{"formula": "an isolated pair of neutral In and Os atoms", "case": "lowest electronic state found, relative to the separate atoms", "xc": "scalar-relativistic MP2", "remark": "not checked against measurements", "interatomic potential energy U(r) at r = 0.9 Å [eV]": 454.4, "interatomic potential energy U(r) at r = 1 Å [eV]": 286.0}
{"formula": "isolated F⁰–Si⁰ atom pair", "case": "lowest state found, E(AB) − E(A) − E(B)", "xc": "scalar-relativistic PBE0", "remark": "not checked against measurements", "interatomic potential energy U(r) at r = 0.35 Å [eV]": 859.2, "interatomic potential energy U(r) at r = 0.4 Å [eV]": 607.6, "interatomic potential energy U(r) at r = 0.45 Å [eV]": 443.7, "interatomic potential energy U(r) at r = 0.5 Å [eV]": 334.4, "interatomic potential energy U(r) at r = 0.6 Å [eV]": 206.7, "interatomic potential energy U(r) at r = 0.7 Å [eV]": 131.1}
{"formula": "isolated Ar⁰–Rh⁰ atom pair", "case": "lowest state found, E(AB) − E(A) − E(B)", "xc": "scalar-relativistic PBE0", "remark": "not checked against measurements", "interatomic potential energy U(r) at r = 0.6 Å [eV]": 838.9, "interatomic potential energy U(r) at r = 0.7 Å [eV]": 506.8, "interatomic potential energy U(r) at r = 0.8 Å [eV]": 301.4, "interatomic potential energy U(r) at r = 0.9 Å [eV]": 180.9, "interatomic potential energy U(r) at r = 1 Å [eV]": 112.0, "interatomic potential energy U(r) at r = 1.1 Å [eV]": 71.57}
{"formula": "an isolated pair of neutral Cl and Se atoms", "case": "lowest electronic state found, relative to the separate atoms", "xc": "scalar-relativistic MP2", "remark": "not checked against measurements", "interatomic potential energy U(r) at r = 0.9 Å [eV]": 157.5, "interatomic potential energy U(r) at r = 1 Å [eV]": 104.2, "interatomic potential energy U(r) at r = 1.1 Å [eV]": 67.53, "interatomic potential energy U(r) at r = 1.2 Å [eV]": 42.53, "interatomic potential energy U(r) at r = 1.3 Å [eV]": 25.84, "interatomic potential energy U(r) at r = 1.4 Å [eV]": 14.89}
{"formula": "isolated C⁰–Zr⁰ atom pair", "case": "lowest state found, E(AB) − E(A) − E(B)", "xc": "scalar-relativistic Hartree-Fock", "remark": "not checked against measurements", "interatomic potential energy U(r) at r = 0.125 Å [eV]": 11125.4, "interatomic potential energy U(r) at r = 0.15 Å [eV]": 8029.0, "interatomic potential energy U(r) at r = 0.2 Å [eV]": 4688.6, "interatomic potential energy U(r) at r = 0.25 Å [eV]": 3046.4, "interatomic potential energy U(r) at r = 0.3 Å [eV]": 2040.5, "interatomic potential energy U(r) at r = 0.35 Å [eV]": 1398.3}
{"formula": "isolated Br⁰–Cd⁰ atom pair", "case": "lowest state found, E(AB) − E(A) − E(B)", "xc": "scalar-relativistic r2SCAN", "remark": "not checked against measurements", "interatomic potential energy U(r) at r = 2.2 Å [eV]": -1.341, "interatomic potential energy U(r) at r = 2.4 Å [eV]": -1.843}
{"formula": "isolated Fe⁰–Rh⁰ atom pair", "case": "lowest state found, E(AB) − E(A) − E(B)", "xc": "scalar-relativistic MP2", "remark": "not checked against measurements; less sure, as one determinant describes the pair poorly", "interatomic potential energy U(r) at r = 1.5 Å [eV]": 5.961, "interatomic potential energy U(r) at r = 1.8 Å [eV]": -1.056, "interatomic potential energy U(r) at r = 2 Å [eV]": -1.523}
{"formula": "isolated Al⁰–Hf⁰ atom pair", "case": "lowest state found, E(AB) − E(A) − E(B)", "xc": "scalar-relativistic MP2", "remark": "not checked against measurements", "interatomic potential energy U(r) at r = 0.25 Å [eV]": 8873.4, "interatomic potential energy U(r) at r = 0.3 Å [eV]": 5617.1, "interatomic potential energy U(r) at r = 0.35 Å [eV]": 3733.7, "interatomic potential energy U(r) at r = 0.4 Å [eV]": 2589.3, "interatomic potential energy U(r) at r = 0.45 Å [eV]": 1848.6, "interatomic potential energy U(r) at r = 0.6 Å [eV]": 729.7}
{"formula": "isolated Mn⁰–As⁰ atom pair", "case": "lowest state found, E(AB) − E(A) − E(B)", "xc": "scalar-relativistic CCSD(T)", "remark": "not checked against measurements", "interatomic potential energy U(r) at r = 0.9 Å [eV]": 171.1, "interatomic potential energy U(r) at r = 1.3 Å [eV]": 27.91, "interatomic potential energy U(r) at r = 1.4 Å [eV]": 17.54, "interatomic potential energy U(r) at r = 1.5 Å [eV]": 10.87, "interatomic potential energy U(r) at r = 1.6 Å [eV]": 6.570, "interatomic potential energy U(r) at r = 1.8 Å [eV]": 2.101}
{"formula": "isolated N⁰–Na⁰ atom pair", "case": "lowest state found, E(AB) − E(A) − E(B)", "xc": "scalar-relativistic PBE0", "remark": "not checked against measurements", "interatomic potential energy U(r) at r = 0.3 Å [eV]": 844.4, "interatomic potential energy U(r) at r = 0.35 Å [eV]": 591.2, "interatomic potential energy U(r) at r = 0.4 Å [eV]": 420.0, "interatomic potential energy U(r) at r = 0.45 Å [eV]": 302.9, "interatomic potential energy U(r) at r = 0.5 Å [eV]": 221.2, "interatomic potential energy U(r) at r = 0.6 Å [eV]": 123.2}
{"formula": "isolated Sr⁰–Hg⁰ atom pair", "case": "lowest state found, E(AB) − E(A) − E(B)", "xc": "scalar-relativistic PBE0", "remark": "not checked against measurements", "interatomic potential energy U(r) at r = 0.35 Å [eV]": 10305.0, "interatomic potential energy U(r) at r = 0.4 Å [eV]": 7107.4, "interatomic potential energy U(r) at r = 0.45 Å [eV]": 4994.0, "interatomic potential energy U(r) at r = 0.5 Å [eV]": 3551.5, "interatomic potential energy U(r) at r = 0.6 Å [eV]": 1928.0, "interatomic potential energy U(r) at r = 0.7 Å [eV]": 1129.8}
{"formula": "isolated P⁰–Ag⁰ atom pair", "case": "lowest state found, E(AB) − E(A) − E(B)", "xc": "scalar-relativistic ωB97M-V", "remark": "not checked against measurements", "interatomic potential energy U(r) at r = 0.6 Å [eV]": 747.3, "interatomic potential energy U(r) at r = 0.7 Å [eV]": 457.8, "interatomic potential energy U(r) at r = 0.8 Å [eV]": 283.8, "interatomic potential energy U(r) at r = 0.9 Å [eV]": 171.3, "interatomic potential energy U(r) at r = 1 Å [eV]": 104.6, "interatomic potential energy U(r) at r = 1.1 Å [eV]": 64.96}